Relaxed structures from a DFT study of the etch step (*O)2SiF2 + HF(g) + H2O(g) → (*O)SiF3 + *OH + H2O(g) (HF breaking the Si-O back bond, with H2O as the proton's relay; once the site has reacted with 1 HF) on amorphous SiO2 with 1.4 free OH per nm²

They can include metastable forms, forms that only their symmetry keeps from distorting, and reference structures, such as a clean host or a free molecule. Many lattices were held, and may come from another functional. Learned potentials proposed many of the starting structures, and made any amorphous part.

A slab (3 F, 9 H, 57 O and 29 Si atoms), relaxed in r2SCAN+rVV10 with the first 34 atoms held:
98
Lattice="12.0481 0 0 -0.1842 12.0409 0 0 0 25" pbc="T T F"
H 6.495 8.504 6
H 1.397 2.37 6.221
H 5.891 4.253 6.189
H 11.44 11.547 6.235
O 0.269 11.591 6.618
O 0.771 2.226 6.933
O 8.161 3.645 7.092
H 10.633 4.226 7.212
Si 6.606 3.958 7.436
Si 6.571 8.685 7.449
Si 0.771 0.764 7.654
O 7.192 10.182 7.744
H 2.94 4.14 7.884
Si 9.444 3.98 8.027
O 5.941 2.668 8.148
O 7.549 7.546 8.092
O 5.076 8.57 8.086
O 2.237 0.405 8.21
O 6.488 5.182 8.481
O 9.145 0.083 8.704
O 11.695 0.874 8.784
O 9.067 5.368 8.81
O 3.884 10.753 8.875
O 9.703 2.679 8.951
Si 7.654 6.183 8.968
Si 7.948 10.878 9.001
Si 3.326 0.06 9.347
Si 10.2 1.178 9.301
Si 4.285 9.267 9.312
O 8.806 9.659 9.647
O 2.968 8.441 9.835
O 6.863 11.426 10.101
O 5.329 9.28 10.562
O 2.308 11.819 10.685
Si 3.032 4.285 9.375
O 4.471 1.136 9.636
Si 5.362 2.46 9.622
O 3.073 5.876 9.563
O 4.408 3.691 10.028
O 1.802 3.631 10.225
O 6.702 2.346 10.52
O 7.328 6.397 10.541
Si 2.88 7.048 10.633
O 10.373 1.065 10.882
Si 9.113 9.459 11.267
O 1.458 6.91 11.358
O 9.086 3.201 11.627
O 11.719 3.236 11.709
O 4.136 7.096 11.666
O 10.549 10.046 11.688
Si 7.044 11.538 11.702
Si 7.667 2.454 11.777
Si 1.298 3.351 11.755
O 8.969 7.926 11.766
Si 10.438 2.295 11.942
Si 5.036 8.425 11.942
Si 7.667 6.983 12.009
O 7.96 10.281 12.08
Si 1.964 0.282 12.152
O 8.124 0.861 12.171
O 1.933 1.927 12.238
H 10.97 5.334 12.358
O 0.288 11.786 12.488
O 6.437 7.907 12.556
O 5.725 11.81 12.588
O 1.6 4.669 12.69
Si 0.942 6.2 12.731
O 11.377 6.097 12.781
O 4.238 9.392 12.924
O 6.816 3.017 12.986
Si 11.222 10.717 13.025
O 7.864 5.819 13.121
O 2.826 11.706 13.226
O 10.323 1.632 13.372
O -0.035 9.545 13.815
Si 9.098 0.597 13.947
O 1.362 7.224 13.921
Si 3.55 10.44 13.943
O 9.993 11.352 13.916
Si 5.954 12.009 14.248
O 7.547 11.672 14.401
Si 7.05 2.64 14.56
Si 1.082 8.683 14.638
Si 7.685 5.542 14.735
O 2.443 9.582 14.739
O 5.907 1.494 14.818
O 8.482 1.924 14.811
F 11.255 3.965 14.829
O 4.786 11.048 14.847
H 6.624 7.495 14.884
O 7.008 4.121 15.207
O 9.199 5.517 15.321
O 6.806 6.709 15.406
Si 10.466 4.774 15.914
O 0.609 8.448 16.155
H 0.181 7.617 16.379
F 11.467 5.85 16.491
F 10.094 3.807 17.086

A slab (3 F, 9 H, 57 O and 29 Si atoms), relaxed in r2SCAN+rVV10 with the first 34 atoms held:
98
Lattice="12.0481 0 0 -0.1842 12.0409 0 0 0 25" pbc="T T F"
H 6.495 8.504 6
H 1.397 2.37 6.221
H 5.891 4.253 6.189
H 11.44 11.547 6.235
O 0.269 11.591 6.618
O 0.771 2.226 6.933
O 8.161 3.645 7.092
H 10.633 4.226 7.212
Si 6.606 3.958 7.436
Si 6.571 8.685 7.449
Si 0.771 0.764 7.654
O 7.192 10.182 7.744
H 2.94 4.14 7.884
Si 9.444 3.98 8.027
O 5.941 2.668 8.148
O 7.549 7.546 8.092
O 5.076 8.57 8.086
O 2.237 0.405 8.21
O 6.488 5.182 8.481
O 9.145 0.083 8.704
O 11.695 0.874 8.784
O 9.067 5.368 8.81
O 3.884 10.753 8.875
O 9.703 2.679 8.951
Si 7.654 6.183 8.968
Si 7.948 10.878 9.001
Si 3.326 0.06 9.347
Si 10.2 1.178 9.301
Si 4.285 9.267 9.312
O 8.806 9.659 9.647
O 2.968 8.441 9.835
O 6.863 11.426 10.101
O 5.329 9.28 10.562
O 2.308 11.819 10.685
Si 3.04 4.291 9.373
O 3.091 5.883 9.548
O 4.466 1.139 9.635
Si 5.359 2.461 9.621
O 4.415 3.696 10.027
O 1.817 3.65 10.235
O 6.685 2.333 10.536
O 7.345 6.392 10.548
Si 2.897 7.045 10.627
O 10.334 1.045 10.884
O 1.474 6.908 11.347
Si 9.124 9.449 11.261
O 9.073 3.195 11.601
O 11.736 3.16 11.661
O 4.156 7.085 11.657
O 10.57 10.019 11.678
Si 7.047 11.524 11.701
Si 7.662 2.456 11.781
Si 1.288 3.348 11.75
O 9.004 7.903 11.772
Si 10.424 2.297 11.927
Si 5.036 8.426 11.942
Si 7.656 6.995 12.016
Si 1.966 0.295 12.147
O 7.988 10.285 12.074
O 8.105 0.858 12.196
O 1.969 1.94 12.244
O 6.468 7.98 12.505
O 0.271 11.828 12.455
O 11.349 6.023 12.631
H 10.787 6.805 12.558
O 5.721 11.77 12.584
O 1.535 4.667 12.708
Si 0.904 6.201 12.697
O 4.193 9.379 12.906
O 6.832 3.033 13.002
Si 11.227 10.744 12.995
O 7.786 5.868 13.188
O 2.789 11.683 13.242
O 10.298 1.654 13.371
O 0.006 9.599 13.793
Si 9.085 0.595 13.933
O 1.339 7.226 13.897
Si 3.538 10.421 13.944
O 9.997 11.36 13.894
Si 5.955 11.977 14.241
O 7.546 11.642 14.398
Si 7.054 2.615 14.568
F 9.899 7.855 14.583
Si 1.075 8.678 14.603
Si 7.129 5.615 14.682
O 5.657 6.284 14.682
O 5.902 1.467 14.798
O 8.469 1.887 14.837
O 2.449 9.554 14.776
O 4.775 11.029 14.843
H 4.979 5.886 15.232
O 6.987 4.078 15.252
O 8.129 6.352 15.729
Si 9.603 6.955 15.841
F 10.673 5.816 15.913
O 0.492 8.296 16.067
H 0.296 9.009 16.679
F 9.701 7.843 17.127

A slab (3 F, 11 H, 58 O and 29 Si atoms), relaxed in r2SCAN+rVV10 with the first 34 atoms held:
101
Lattice="12.0481 0 0 -0.1842 12.0409 0 0 0 25" pbc="T T F"
H 6.495 8.504 6
H 1.397 2.37 6.221
H 5.891 4.253 6.189
H 11.44 11.547 6.235
O 0.269 11.591 6.618
O 0.771 2.226 6.933
O 8.161 3.645 7.092
H 10.633 4.226 7.212
Si 6.606 3.958 7.436
Si 6.571 8.685 7.449
Si 0.771 0.764 7.654
O 7.192 10.182 7.744
H 2.94 4.14 7.884
Si 9.444 3.98 8.027
O 5.941 2.668 8.148
O 7.549 7.546 8.092
O 5.076 8.57 8.086
O 2.237 0.405 8.21
O 6.488 5.182 8.481
O 9.145 0.083 8.704
O 11.695 0.874 8.784
O 9.067 5.368 8.81
O 3.884 10.753 8.875
O 9.703 2.679 8.951
Si 7.654 6.183 8.968
Si 7.948 10.878 9.001
Si 3.326 0.06 9.347
Si 10.2 1.178 9.301
Si 4.285 9.267 9.312
O 8.806 9.659 9.647
O 2.968 8.441 9.835
O 6.863 11.426 10.101
O 5.329 9.28 10.562
O 2.308 11.819 10.685
Si 2.945 4.297 9.365
O 4.469 1.156 9.649
Si 5.324 2.519 9.628
O 2.938 5.885 9.599
O 4.323 3.723 9.993
O 1.723 3.612 10.207
O 7.339 6.405 10.539
O 6.574 2.639 10.639
Si 2.828 7.072 10.659
O 10.488 1.105 10.875
Si 9.115 9.486 11.295
O 1.403 6.952 11.436
O 9.135 3.26 11.528
Si 7.718 2.496 11.742
O 4.086 7.124 11.691
Si 7.095 11.606 11.674
O 8.136 0.926 11.827
Si 1.336 3.352 11.774
O 8.984 7.939 11.764
O 10.534 10.086 11.817
Si 10.435 2.335 11.919
O 11.768 3.237 11.879
Si 5.045 8.429 11.942
Si 7.677 6.993 12.01
O 7.966 10.32 12.083
Si 2.033 0.299 12.165
O 2.008 1.94 12.239
O 6.439 7.906 12.531
O 0.37 11.787 12.55
O 5.81 11.894 12.624
O 1.793 4.678 12.661
Si 1.162 6.198 12.854
O 4.281 9.426 12.931
O 7.845 5.822 13.115
Si 11.322 10.716 13.106
O 7.176 2.907 13.176
O 2.929 11.756 13.228
O 10.199 1.656 13.346
O 11.666 5.934 13.319
O 0.117 9.508 13.819
O 1.715 7.275 13.965
Si 3.685 10.514 13.952
Si 9.324 0.588 14.242
O 10.266 11.408 14.181
Si 6.285 0.023 14.254
O 7.721 11.733 14.301
Si 11.174 5.134 14.631
Si 1.295 8.726 14.627
O 9.625 4.855 14.665
Si 8.078 5.381 14.678
F 8.993 8.75 14.701
Si 7.348 2.583 14.758
F 11.97 3.787 14.789
O 2.58 9.696 14.817
O 4.932 11.096 14.854
O 6.137 1.487 14.974
O 8.722 1.808 15.231
O 7.263 4.101 15.322
H 8.105 7.474 15.351
H 9.514 9.092 15.474
O 7.801 6.603 15.676
F 11.577 5.98 15.923
O 0.719 8.429 16.13
H 0.534 7.498 16.306
H 11.218 9.172 16.524
O 10.289 9.474 16.654
H 9.972 9.017 17.44

A slab (2 F, 8 H, 57 O and 29 Si atoms), relaxed in r2SCAN+rVV10 with the first 34 atoms held:
96
Lattice="12.0481 0 0 -0.1842 12.0409 0 0 0 25" pbc="T T F"
H 6.495 8.504 6
H 1.397 2.37 6.221
H 5.891 4.253 6.189
H 11.44 11.547 6.235
O 0.269 11.591 6.618
O 0.771 2.226 6.933
O 8.161 3.645 7.092
H 10.633 4.226 7.212
Si 6.606 3.958 7.436
Si 6.571 8.685 7.449
Si 0.771 0.764 7.654
O 7.192 10.182 7.744
H 2.94 4.14 7.884
Si 9.444 3.98 8.027
O 5.941 2.668 8.148
O 7.549 7.546 8.092
O 5.076 8.57 8.086
O 2.237 0.405 8.21
O 6.488 5.182 8.481
O 9.145 0.083 8.704
O 11.695 0.874 8.784
O 9.067 5.368 8.81
O 3.884 10.753 8.875
O 9.703 2.679 8.951
Si 7.654 6.183 8.968
Si 7.948 10.878 9.001
Si 3.326 0.06 9.347
Si 10.2 1.178 9.301
Si 4.285 9.267 9.312
O 8.806 9.659 9.647
O 2.968 8.441 9.835
O 6.863 11.426 10.101
O 5.329 9.28 10.562
O 2.308 11.819 10.685
Si 2.948 4.298 9.367
O 4.471 1.154 9.648
Si 5.325 2.517 9.628
O 2.948 5.886 9.597
O 4.326 3.721 9.995
O 1.726 3.618 10.211
O 7.337 6.42 10.536
O 6.584 2.631 10.632
Si 2.826 7.072 10.66
O 10.482 1.098 10.874
Si 9.119 9.493 11.292
O 1.403 6.947 11.434
O 9.14 3.252 11.54
Si 7.719 2.495 11.745
O 4.089 7.125 11.69
Si 7.09 11.606 11.676
O 8.133 0.924 11.846
Si 1.337 3.357 11.78
O 8.975 7.953 11.797
O 10.538 10.082 11.813
Si 10.442 2.324 11.926
O 11.769 3.231 11.879
Si 5.034 8.436 11.944
Si 7.664 7.001 12.004
O 7.968 10.322 12.085
Si 2.033 0.3 12.168
O 2.007 1.941 12.237
O 6.433 7.915 12.543
O 0.372 11.783 12.559
O 5.805 11.891 12.623
O 1.786 4.682 12.666
Si 1.16 6.208 12.863
O 4.283 9.434 12.933
O 7.821 5.829 13.108
Si 11.334 10.698 13.113
O 7.164 2.923 13.169
O 2.938 11.767 13.225
O 10.217 1.632 13.348
O 11.657 5.939 13.311
O 0.115 9.48 13.804
O 1.708 7.28 13.967
Si 3.673 10.516 13.957
Si 9.319 0.572 14.233
O 10.242 11.372 14.172
Si 6.275 0.022 14.255
O 7.709 11.717 14.31
Si 11.17 5.169 14.643
Si 7.343 2.585 14.749
O 9.618 4.88 14.665
Si 8.074 5.38 14.663
Si 1.284 8.721 14.673
F 11.961 3.822 14.819
O 2.572 9.705 14.81
O 4.929 11.093 14.856
O 6.131 1.492 14.962
O 8.715 1.803 15.207
O 7.266 4.105 15.318
H 7.574 7.48 15.287
O 7.812 6.626 15.652
F 11.542 6.041 15.917
O 0.798 8.48 16.185
H 0.279 7.694 16.374

A slab (3 F, 11 H, 58 O and 29 Si atoms), relaxed in r2SCAN+rVV10 with the first 34 atoms held:
101
Lattice="12.0481 0 0 -0.1842 12.0409 0 0 0 25" pbc="T T F"
H 6.495 8.504 6
H 1.397 2.37 6.221
H 5.891 4.253 6.189
H 11.44 11.547 6.235
O 0.269 11.591 6.618
O 0.771 2.226 6.933
O 8.161 3.645 7.092
H 10.633 4.226 7.212
Si 6.606 3.958 7.436
Si 6.571 8.685 7.449
Si 0.771 0.764 7.654
O 7.192 10.182 7.744
H 2.94 4.14 7.884
Si 9.444 3.98 8.027
O 5.941 2.668 8.148
O 7.549 7.546 8.092
O 5.076 8.57 8.086
O 2.237 0.405 8.21
O 6.488 5.182 8.481
O 9.145 0.083 8.704
O 11.695 0.874 8.784
O 9.067 5.368 8.81
O 3.884 10.753 8.875
O 9.703 2.679 8.951
Si 7.654 6.183 8.968
Si 7.948 10.878 9.001
Si 3.326 0.06 9.347
Si 10.2 1.178 9.301
Si 4.285 9.267 9.312
O 8.806 9.659 9.647
O 2.968 8.441 9.835
O 6.863 11.426 10.101
O 5.329 9.28 10.562
O 2.308 11.819 10.685
Si 3.045 4.291 9.377
O 4.468 1.142 9.639
Si 5.369 2.46 9.624
O 3.056 5.881 9.59
O 4.426 3.702 10.026
O 1.824 3.625 10.224
O 6.712 2.331 10.522
O 7.302 6.422 10.524
Si 2.844 7.059 10.651
O 10.388 1.08 10.881
Si 9.122 9.444 11.268
O 1.403 6.886 11.375
O 9.104 3.205 11.614
O 11.766 3.238 11.716
O 4.081 7.125 11.705
O 10.57 10.005 11.699
Si 7.064 11.54 11.698
Si 7.693 2.453 11.768
Si 1.334 3.355 11.756
O 8.956 7.913 11.778
Si 10.47 2.324 11.93
Si 7.619 6.999 11.999
Si 5.01 8.446 11.953
O 7.984 10.288 12.08
Si 1.985 0.292 12.155
O 8.162 0.855 12.175
O 1.969 1.934 12.244
O 6.418 7.946 12.536
O 0.301 11.795 12.469
O 5.751 11.837 12.584
O 1.691 4.665 12.7
Si 1.051 6.191 12.807
O 4.209 9.449 12.891
O 6.848 2.997 12.987
Si 11.26 10.71 13.012
O 7.747 5.8 13.07
O 11.51 5.958 13.119
O 2.841 11.738 13.243
O 10.367 1.65 13.361
O 0.046 9.569 13.811
Si 9.144 0.608 13.908
O 1.541 7.282 13.92
O 10.02 11.348 13.899
Si 3.583 10.477 13.957
Si 5.978 12.03 14.239
O 7.576 11.657 14.387
Si 10.755 6.059 14.543
Si 7.105 2.627 14.559
Si 1.168 8.727 14.646
Si 7.919 5.418 14.658
F 10.242 7.544 14.722
O 5.948 1.501 14.832
O 8.519 1.885 14.805
O 9.514 5.077 14.757
O 2.495 9.648 14.799
O 4.823 11.078 14.849
O 7.099 4.106 15.201
H 7.864 10.158 15.332
O 7.573 6.654 15.611
H 6.672 7.046 15.624
F 5.539 8.271 15.602
F 11.798 5.748 15.69
H 8.256 8.71 15.796
H 6.328 8.866 15.752
O 7.65 9.446 15.965
O 0.594 8.448 16.123
H 0.66 7.563 16.487

A slab (2 F, 8 H, 57 O and 29 Si atoms), relaxed in r2SCAN+rVV10 with the first 34 atoms held:
96
Lattice="12.0481 0 0 -0.1842 12.0409 0 0 0 25" pbc="T T F"
H 6.495 8.504 6
H 1.397 2.37 6.221
H 5.891 4.253 6.189
H 11.44 11.547 6.235
O 0.269 11.591 6.618
O 0.771 2.226 6.933
O 8.161 3.645 7.092
H 10.633 4.226 7.212
Si 6.606 3.958 7.436
Si 6.571 8.685 7.449
Si 0.771 0.764 7.654
O 7.192 10.182 7.744
H 2.94 4.14 7.884
Si 9.444 3.98 8.027
O 5.941 2.668 8.148
O 7.549 7.546 8.092
O 5.076 8.57 8.086
O 2.237 0.405 8.21
O 6.488 5.182 8.481
O 9.145 0.083 8.704
O 11.695 0.874 8.784
O 9.067 5.368 8.81
O 3.884 10.753 8.875
O 9.703 2.679 8.951
Si 7.654 6.183 8.968
Si 7.948 10.878 9.001
Si 3.326 0.06 9.347
Si 10.2 1.178 9.301
Si 4.285 9.267 9.312
O 8.806 9.659 9.647
O 2.968 8.441 9.835
O 6.863 11.426 10.101
O 5.329 9.28 10.562
O 2.308 11.819 10.685
Si 3.03 4.291 9.376
O 4.466 1.144 9.639
Si 5.362 2.468 9.624
O 3.038 5.881 9.588
O 4.412 3.706 10.022
O 1.809 3.624 10.224
O 6.695 2.369 10.535
O 7.299 6.424 10.525
Si 2.838 7.059 10.649
O 10.397 1.076 10.88
Si 9.126 9.448 11.271
O 1.402 6.892 11.385
O 9.107 3.203 11.614
O 11.763 3.227 11.743
O 4.08 7.121 11.7
O 10.575 10.001 11.714
Si 7.07 11.544 11.698
Si 7.694 2.449 11.772
Si 1.33 3.351 11.761
O 8.956 7.913 11.776
Si 10.463 2.311 11.938
Si 5.012 8.441 11.944
Si 7.623 7 11.998
O 8.151 0.86 12.141
O 7.988 10.289 12.077
Si 1.99 0.292 12.155
O 1.977 1.934 12.245
O 6.411 7.933 12.545
O 0.314 11.789 12.479
O 5.759 11.816 12.599
O 1.698 4.663 12.7
Si 1.059 6.189 12.814
O 4.222 9.43 12.909
O 6.878 2.99 13.015
Si 11.276 10.698 13.027
O 7.746 5.801 13.073
O 11.521 5.948 13.134
O 2.859 11.742 13.238
O 10.352 1.633 13.367
O 0.083 9.554 13.803
O 1.554 7.272 13.933
O 10.065 11.34 13.937
Si 9.165 0.578 13.968
Si 3.602 10.489 13.951
Si 6.018 12.008 14.252
O 7.607 11.652 14.383
Si 7.135 2.611 14.584
Si 10.764 6.082 14.553
Si 7.918 5.424 14.659
F 10.301 7.577 14.731
Si 1.2 8.725 14.657
O 9.514 5.116 14.781
O 2.527 9.65 14.805
O 5.978 1.482 14.851
O 8.549 1.876 14.857
O 4.846 11.059 14.856
O 7.119 4.105 15.216
O 7.565 6.678 15.605
H 6.692 7.074 15.6
F 11.797 5.781 15.718
O 0.723 8.465 16.171
H 0.374 7.604 16.412
